ordered K0.5Na0.5OH (space group P21/m) by r²SCAN → density 2.17 g/cc, E_hull (compound itself excluded from the hull) 26 meV atom⁻¹, cohesive energy (E_coh) 3.46 eV per atom
arsenopyrite-type RuSbTe by r2SCAN+rVV10 → magnetic moment 0.00 μB/atom
CuCd2GaSe4 (space group I-42m) by r²SCAN → heat of formation -0.65 eV per atom
perovskite TlCrO3 by r2SCAN+U → V/N 11.1 Å³ per atom